DFT results

We ran RPBE on rescaled rev-vdW-DF2 geometries on Mn substituting for one W atom at a depth of 2.2 Å in W(110) (remark: the same calculation in rev-vdW-DF2 missed its lab check on pure metals) and found that its ΔE_subst with atomic Mn(g) as source and W(s) as sink is -2.76 eV and its E_seg (vs. equivalent site 4.4 Å deep, negative when this site is preferred) is -0.06 eV.
We ran transition-state theory on ωB97M-V//PBE0-D3(BJ) on the gas-phase reaction SiCl3(NiPr2) → SiHCl3 + iPrN=CMe2 (remark: not checked against measurements) and found that its log10(k∞/s⁻¹) at 200 °C is -17.4, its log10(k∞/s⁻¹) at 300 °C is -12.1 and its log10(k∞/s⁻¹) at 400 °C is -8.3.
When solid Mn(CO)5Br (molecular crystal, space group Pnma, 4 formula units per primitive cell) is calculated with r²SCAN+rVV10//rev-vdW-DF2 (remark: the same calculation in rev-vdW-DF2 missed its lab check on differences between like compounds), the magnitude of the static lattice energy (vibrations neglected) is 91.4 kJ/mol and the subl. enthalpy (298 K) is 86.6 kJ/mol.
We ran r2SCAN on the Si-terminated fluorite NiSi2(111) / 7 atomic planes of N-terminated rock-salt TiN(111) / Si-terminated fluorite NiSi2(111) junction (layers given from bottom to top, coincidence supercell of 7:12:7 surface cells, strain ≤ 1.9%, close-packed directions rotated by 11° then 11° from one crystal to the next, both leads in the same orientation) (remark: an idealized interface) and found that its interlayer distance between the lower NiSi2 and TiN is 1.36 Å, its shortest Si–N interatomic distance at the lower NiSi2/TiN interface is 1.72 Å, its shortest Si–Ti interatomic distance at the lower NiSi2/TiN interface is 2.61 Å, its shortest Ni–N interatomic distance at the lower NiSi2/TiN interface is 2.15 Å and its shortest Ni–Ti interatomic distance at the lower NiSi2/TiN interface is 3.41 Å.
We ran PBE0-D3(BJ)//ωB97X-D3(BJ) on gaseous GeCl3(StBu) (name: (tert-butanethiolato)trichlorogermane) (remark: not checked against measurements) and found that its vertical ionization potential is 9.34 eV, its adiabatic ionization energy is 8.94 eV, its vertical EA is 0.41 eV, its adiabatic electron affinity (AEA) is 1.60 eV and its negative-ion vertical detachment energy is 3.16 eV.
We ran ωB97M-V/C-PCM//B3LYP-D4 on the reaction of H2O2 with SiH(OH)(SiH3)2 in water to give H2O and Si(OH)2(SiH3)2 (1 molar in pure water, molecules treated as undissociated, explicit solvent omitted) (remark: checked against only a few measurements) and found that its Gibbs free energy change for the reaction at 25 °C is -428.7 kJ/mol.
When atomic F adsorbed on bare Co(0001) (coverage 1.19 per nm²) is calculated with rev-vdW-DF2, the d_min(F_ads-Co_surf) is 2.06 Å.
We ran HSE06 on polar orthorhombic (Pca21) Hf0.5Zr0.5O2 with uncompensated vacancies on 6.25% of the O sites (stress-free, one quasi-random Hf16Zr16O60 cell, single domain, axis 1 the long one and 3 along the polarization as counted from fluorite) (remark: not checked against measurements) and found that its elastic stiffness constant C44 is 93 GPa, its elastic stiffness constant C55 is 88 GPa and its elastic stiffness constant C66 is 130 GPa.
When a short-circuited SrVO3/PbZr0.5Ti0.5O3/SrVO3 (001) capacitor with a tetragonal P4mm film and VO2-terminated electrodes (17 cation planes thick, ending in PbO, ordered alloy, cubic perovskite SrVO3 strained to fit the film, abrupt single-domain model, at the interface that the polarization points toward) is calculated with r²SCAN+rVV10 (remark: not checked against measurements), the interfacial O–V contact density (O in the film, V in the electrode) is 6.3 per nm², the shortest O(film)–V(electrode) distance is 2.01 Å, the average O(film)–V(electrode) contact distance is 2.07 Å, the interfacial Pb–O contact density (Pb in the film, O in the electrode) is 25.2 per nm², the shortest Pb(film)–O(electrode) distance is 2.54 Å and the average Pb(film)–O(electrode) contact distance is 2.54 Å.
When the ligand transfer F* + TiCl4 → Cl* + TiFCl3, which hands Cl to a top Zn atom (originally bonded to 5 F) on ZnF2(110) facet (1.65 nm² supercell) is calculated with rev-vdW-DF2//r²SCAN+rVV10 (remark: r2SCAN+rVV10 missed its lab check on barriers; a lower path may exist; the saddle may be that of another motion), the Ea from an intermediate is 1.21 eV, the apparent activation barrier relative to the separated reactants is -0.44 eV, the ETS − E_intermediate for the reverse step is 0.94 eV and the effective barrier including desorption, defined as the largest rise from any state to a later state is 1.24 eV.
We ran r2SCAN on a substrate-free layer, 1.05 nm thick, parallel to the (110) plane of ruthenium aluminide (space group Pm-3m) (5 monolayers) (remark: this method missed its lab check on elements' work functions; magnetic here, unlike the bulk, perhaps spuriously) and found that its Φ is 4.79 eV.
We ran r²SCAN on r²SCAN+rVV10 geometries on a surface O atom (bonded to H and Si, and to Hf of the adsorbate; 0.1 Å above the adsorbate-free surface's top heavy atom) beside the adsorbed product of the step Ge-O-H* + Hf(NMe2)4 → Ge-O-Hf(NMe2)3* + HNMe2 (earlier: GeCl4 binds at O-H and loses Cl as HCl, then H2O replaces the grafted group's Cl with OH, releasing HCl (three times)) on silanol-terminated SiO2 (α-cristobalite, (101) face) with 4.9 single ≡Si–OH sites per nm² (θ = 0.61 nm⁻²) (remark: the product may have lower forms) and found that its Bader charge on O in the ground state is -1.49 e and its final-state partial charge on O from Bader analysis, including the charge of the core hole is -0.91 e.
We ran PBEsol + Landauer transport on the Ta-terminated rock-salt TaN(111) / fcc Cu(111) junction (listed from the bottom up, matched at 9:13 surface cells, strained by up to 1.2%, each crystal's close-packed rows turned from the last one's by 14°) (remark: the same calculation in r2SCAN missed its lab check on sharp joins of pure metals; an idealized interface) and found that its resistance-area product is 1.35 fΩ m², its mean electron reflectivity (incidence from the lower TaN) is 71.8 %, its mean probability of electron backscattering into the upper Cu for incidence from that side is 57.0 % and its areal Landauer conductance is 0.4771 ×10¹⁵ S/m².
When gaseous BH2Ph (name: phenylborane) is calculated with ωB97M-V without VV10//ωB97X-D3(BJ) (remark: not checked against measurements), the orientationally averaged static electronic polarizability is 12.9 Å3.
When an F atom (in F5W; bonded to W; F-W 1.84 Å) of reacted WF6 (split into F5W (on Hf and O) and F (on Hf)) on clean (-111) face of HfO2 in the monoclinic phase (θ = 0.76 nm⁻²) is calculated with r²SCAN ΔSCF on r²SCAN+rVV10 geometries (remark: its lab check passed, but had no case like this; other products may be lower), the binding energy Eb of the fluorine 1s level with respect to the vacuum level of the surface without adsorbates (calibrated to one measured line) is 690.04 eV.
We ran r2SCAN on an O atom (bonded to 1 In and 2 Ga; 2.62 Å from the defect) at an O vacancy holding one H (charge -1; as H on metal; the missing O was bonded to 1 In, 1 Ga and 2 Zn; nearest metals Ga at 2.0 Å, In at 2.1 Å, Zn at 2.3 Å, Zn at 2.4 Å and In at 3.6 Å) in InGaZnO4 with an amorphous structure (remark: not checked against measurements; a learned potential made the glass; it may ionize in a larger cell; metals trap two of the electrons, and in HSE06 such forms are almost never as stable as charge +1; without the cell's charged background, about 0.2 eV higher per unit of positive charge; with the core hole its sign may differ) and found that its O 1s binding energy shift without final-state effects, relative to the O average in the defect-free film is 0.25 eV and its initial-state O 1s core-level binding energy shift relative to the same atom in the defect-free structure is 0.00 eV.
We ran r²SCAN+rVV10 on the (11-20)-oriented 180° domain wall in Al0.500Sc0.250Ga0.250N with the wurtzite structure (armchair IDB, one random alloy configuration, 240 sites) (remark: not checked against measurements) and found that its DW energy is 234 mJ/m² and its mean barrier for sideways motion of the flat domain wall by one step is 212 mJ/m².
When Pca2₁ ZrO2 with 3.12% Ca on cation sites, compensated by vacancies on 1.56% of O sites ((111) film, +3% biaxial strain, Zr31CaO63 SQS cell, homogeneous polarization switching with polar and spacer layers interchanged) is calculated with r2SCAN (remark: the same calculation in r2SCAN+rVV10 missed its lab check; real films switch at far lower fields), the intrinsic coercive field from the maximum slope of the switching path, forward is 5.3 MV/cm and the intrinsic switching field from the maximum slope of the energy path, backward is 4.6 MV/cm.
We ran r²SCAN+rVV10 on the reaction MoO2Cl2 → MoO2Cl* + Cl* on clean CoSi2(111) surface with Si-Co-Si trilayer termination (surface cell area 1.10 nm²) (remark: this method missed its lab check on barriers; a higher saddle may lie on the way; other bonds change too) and found that its ΔETS (vs. separated reactants) is -3.29 eV.
When Si–O bond cleavage in the low-k organosilicate cluster model Si(CH3)3–OSiH3 by HF2⁻ with NH4⁺ in aqueous solution (1 M pre-complexed etchant, +3 explicit H2O, direct reaction, no adduct formed) is calculated with PBE0-D3(BJ)/SMD//B3LYP-D4 (remark: this method missed its lab check), the G(reactant complex) − G(separated reactants) at 25 °C is 31.0 kJ/mol, the Gibbs free energy of the transition state (Si–F formation, Si–O cleavage and H transfer) relative to the separated reactants at 25 °C is 84.8 kJ/mol and the free energy of the product complex with respect to the isolated reactants at 25 °C is 20.2 kJ/mol.
We ran rev-vdW-DF2 on the band of the Si-H stretch of SiH2 bonded to two Si (4 modes per cell) at the reacting site before the step H* + H* → H2(g) (with both atoms from the first of two neighbouring top atoms that aren't dimerised (SiH-H and SiH-H); each site atom also has an outer H) on H-covered Si(001)-2×1 (2.4 nm² cell) and found that its intensity-weighted mean harmonic frequency is 2102 cm^-1.
We ran r²SCAN+rVV10//rev-vdW-DF2 on the HBr(a) → Br(a) + H(a) dissociation step on the Si-terminated Mo5Si3(110) facet (remark: not checked against measurements) and found that its ΔE_rxn (species adsorbed separately) is -2.17 eV.
We ran harmonic transition-state theory on r²SCAN+rVV10//rev-vdW-DF2 on the conversion of adsorbed TaCl5 and adsorbed AlH3 into adsorbed AlH3Cl and adsorbed TaCl4 on Al-terminated Al3Ta(110) (remark: the same calculation in rev-vdW-DF2 missed its lab check on barriers) and found that its 200 °C forward rate constant per site at unit coverages, log10(k/s⁻¹) is 6.0, its 300 °C forward rate constant per site at unit coverages, log10(k/s⁻¹) is 7.2 and its 400 °C forward rate constant per site at unit coverages, log10(k/s⁻¹) is 8.0.
When titanium incorporated on the aluminum sublattice in copper dialuminide (space group I4/mcm) is calculated with RPBE + defect scattering theory (remark: not checked against measurements), the isotropic average of the dilute-limit defect resistivity per at.% is 10.1 μΩ cm per at.%.
When the reaction O-H* + SiH2Cl2 → O-SiH2Cl* + HCl (first ligand exchange) on hydroxyl-terminated α-Al2O3(0001), 15.3 bridging OH per nm² (1.37 nm² supercell) is calculated with transition-state theory on ωB97M-V//r²SCAN+rVV10 (remark: r2SCAN+rVV10 missed its lab check on barriers; the products lie above the transition state), the log10 of the rate constant in s⁻¹ from the adsorbed state at 300 °C is 9.7 and the log10 of the rate constant in s⁻¹ from the adsorbed state at 400 °C is 10.0.
When an intermediate of the gas-phase ligand exchange WCl5 + AlI3 → WCl4I + AlClI2 (doublet, with both the old and the new bonds) is calculated with ωB97X-D3(BJ), the entropy minus the summed entropies of the isolated reactants, all at 1 bar and 298 K is -171.5 J/(mol K), the sum of Hirshfeld charges on the atoms of the first reactant is 0.06 e and the excess of spin-up over spin-down electrons on the first reactant's atoms is 0.96.
When the initial uptake of MoOCl4 with no inhibitor on clean Co(0001) compared with amorphous SiO2 with an OH density of 4.1 nm⁻² (precursor gas at 10 Pa) is calculated with transition-state theory on rev-vdW-DF2//r²SCAN+rVV10 (no better than guessing on published processes) (remark: this method missed its lab check on sticking probabilities; first steps on ideal surfaces, not a film's selectivity; one patch of a glass that a learned potential made; the slab has a lower form; this approach missed its lab check on selectivity; uptake on Co(0001) may be too high), the decadic logarithm of the uptake rate ratio r(Co(0001))/r(SiO2) at 250 °C is 2.3, the decadic logarithm of the uptake rate ratio r(Co(0001))/r(SiO2) at 400 °C is 2.9 and the decadic logarithm of the uptake rate ratio r(Co(0001))/r(SiO2) at 550 °C is 3.2.
When an ordered monolayer of the sulfonic acid C18H38O3S (R-SO3H → RSO3* + H*, R = octadecyl, H* on a surface anion) on bare (101)-oriented anatase TiO2 substrate (2-molecule cell, 3.45 molecules/nm²) is calculated with rev-vdW-DF2 (remark: this kind of calculation missed its lab check; such tilts were far too large), the tail tilt ⟨θ⟩ from the surface normal is 53 degrees.
We ran HSE06 on r²SCAN geometries on the coherent twin interface on the (111) plane in zinc selenide (space group F-43m) (rotational twin, periodic array with a spacing of 36 Å) (remark: not checked against measurements; a shift away from the gap comes only from the repetition) and found that its calculated band-gap shrinkage is -0.003 eV, its VBM shift relative to the perfect crystal is 0.003 eV and its conduction band minimum relative to that of the pristine bulk is 0.006 eV.
When antimony incorporated on the selenium sublattice in Zn4SeS3 (space group P-43m) (alloy with ordered site occupancies) is calculated with r2SCAN (remark: the spin is unsure), the no. of unpaired e⁻ (charge +5) is 0.0, the no. of unpaired e⁻ (charge +1) is 2, the no. of unpaired e⁻ (charge 0) is 1, the no. of unpaired e⁻ (charge -1) is 0.0 and the local magnetic moment on the Sb atom in charge state +1, within its PAW sphere is 0.51 μB.
We ran harmonic transition-state theory on rev-vdW-DF2 on the reaction RhO(Cp)* → RhO* + (Cp)* on Rh(211) (remark: this method missed its lab check on barriers; a bond is so stretched that an adsorbate may be little more than its pieces; the saddle has no imaginary mode on a rigid slab) and found that its lg(k_fwd/s⁻¹) at 200 °C is 10.0, its lg(k_fwd/s⁻¹) at 300 °C is 10.5 and its lg(k_fwd/s⁻¹) at 400 °C is 10.9.
We ran r²SCAN+rVV10 on monoclinic (P21/c) HfO2 with La on 12.5% and Ge on 6.25% of cation sites and compensating vacancies on 3.12% of O sites (zero stress, one Hf26La4Ge2O62 special quasirandom structure (SQS)) (remark: the monoclinic phase is strongly distorted) and found that its average effective coordination number of O is 3.1 and its mean bond length around O is 2.110 Å.